Calculated properties

Task: estimate the r²SCAN result for Ni$_2$NbTi (P4/mmm, tetragonal).
Answer: width of the hyperbolic region 0.00 eV and mean imaginary part of the interband dielectric function from 800 to 2500 nm 41